Computed values

Within r2SCAN meta-GGA, BiCa2Rb2Sb in P4mm, #99 ([100] axis strained uniaxially by -1.5%) (remark: without LO-TO splitting) is found to have a highest phonon wavenumber at q = 0 (without LO–TO splitting) of 198 1/cm.
Within r²SCAN-L, CrB-type HfNi is found to have a calculated band gap E_g of 0.00 eV.
Within OFR2, BaCaLa2O5 in Immm is found to have a calculated band gap E_g of 2.35 eV.
LiIn2SbS2 in I-4m2 was studied in DFT (PBEsol), where its E_f equals -0.57 eV per atom.